Computed values

We ran rSCAN on Cu3Al (Pmmn) (-3% (001) biaxial strain) and found that its calculated band gap is 0.00 eV.